Computed values

When the (100) surface of Ru₂CoAl₃ [P4/nmm] (8.3 Å slab) is calculated with r2SCAN meta-GGA (remark: doubtful: it includes the strain energy of another functional's geometry), the surface energy per unit area is 2.49 J/m².
When the (11-20) surface of CrMo2CN2 [P-6m2] (7.0 Å film) is calculated with HSE06 hybrid DFT (remark: doubtful: it includes the strain energy of another functional's geometry), the surface energy per unit area is 2.64 J/m².
We ran r2SCAN+rVV10 on the (100) surface of YTi2Co2 [I4/mmm] (4.1 Å film) and found that its surface energy per unit area is 1.91 J/m².
We ran N12 on the (10-10) surface of MgHf₂Ni₄Al [P-3m1] (3.6 Å slab) (remark: doubtful: it includes the strain energy of another functional's geometry) and found that its surface energy per unit area is 2.53 J/m².
We ran SevenNet-0 (machine-learned potential) on the (10-10) surface of HfNiGe [P63mc] (3.5 Å film) and found that its surface energy per unit area is 1.84 J/m².
When the (100) surface of InNiO₃ [Pnma] (10.6 Å slab) is calculated with r2SCAN meta-GGA, the surface energy per unit area is 1.52 J/m².
When the (110) surface of MnAl [Pm-3m] (6.2 Å slab) is calculated with GGA-PBEsol, the surface energy per unit area is 2.04 J/m².
When the (10-10) surface of HfAuAl [P-62m] (17.5 Å slab) is calculated with AM05 (remark: doubtful: it includes the strain energy of another functional's geometry), the surface energy per unit area is 2.25 J/m².
When the (010) surface of SrHN [Pnma] (3.9 Å film) is calculated with DFT-LDA (remark: doubtful: it includes the strain energy of another functional's geometry), the surface energy per unit area is 0.77 J/m².
We ran GGA-PBEsol on the (0001) surface of Pd₂Ag₇ [P-31m] (13.9 Å slab) and found that its surface energy per unit area is 1.05 J/m².
We ran HSE06 hybrid DFT on the (010) surface of Ca₃Zn₂Ge₄ [C2/m] (6.3 Å slab) (remark: doubtful: it includes the strain energy of another functional's geometry) and found that its surface energy per unit area is 0.89 J/m².
When the (001) surface of Rh₂Pt₃ [I4/mmm] (9.7 Å slab) is calculated with PET-OMat-S (machine-learned potential), the surface energy per unit area is 1.81 J/m².
We ran DFT-LDA on the (100) surface of CrAs₂ [C2/m] (15.3 Å slab) (remark: doubtful: it includes the strain energy of another functional's geometry) and found that its surface energy per unit area is 1.29 J/m².
We ran r2SCAN meta-GGA on the (100) surface of BaMg₂O₃ [Immm] (8.9 Å slab) and found that its surface energy per unit area is 1.38 J/m².
When the (010) surface of PtPdTe₂Se₂ [Pc] (13.0 Å slab) is calculated with rVV10 (remark: doubtful: it includes the strain energy of another functional's geometry), the surface energy per unit area is 0.39 J/m².
When the (110) surface of Ta₄Ru₃Al [P4/mmm] (4.2 Å slab) is calculated with HSE06 hybrid DFT (remark: doubtful: it includes the strain energy of another functional's geometry), the surface energy per unit area is 2.32 J/m².
We ran r2SCAN+rVV10+SOC on the (100) surface of GaAlAsSb [Pmm2] (6.3 Å film) (remark: doubtful: it includes the strain energy of another functional's geometry) and found that its surface energy per unit area is 0.85 J/m².
When the (11-20) surface of Mg₂Cd₃S₃Te₂ [R3m] (4.3 Å slab) is calculated with GGA-PBEsol, the surface energy per unit area is 0.29 J/m².
We ran HISS on the (001) surface of HfAs [Cmcm] (10.9 Å film) (remark: doubtful: it includes the strain energy of another functional's geometry) and found that its surface energy per unit area is 1.96 J/m².
We ran r2SCAN meta-GGA on the (10-10) surface of CaScBi₂ [R-3m] (12.2 Å slab) and found that its surface energy per unit area is 0.78 J/m².
When the (100) surface of Fr₂HgF₂Cl₂ [I4/mmm] (12.4 Å slab) is calculated with PET-MAD-S 1.6 (machine-learned potential), the surface energy per unit area is 0.28 J/m².
We ran HISS on the (0001) surface of CoNi₂Al₄ [R-3m] (12.9 Å slab) (remark: doubtful: it includes the strain energy of another functional's geometry) and found that its surface energy per unit area is 1.83 J/m².
We ran GAM on the (10-10) surface of ordered Sc₀.₅Ga₀.₅N [R-3m] (4.5 Å slab) (remark: doubtful: it includes the strain energy of another functional's geometry) and found that its surface energy per unit area is 1.73 J/m².
When the (010) surface of La₆GeTe₅ [C2/m] (20.2 Å slab) is calculated with GGA-PBEsol, the surface energy per unit area is 0.73 J/m².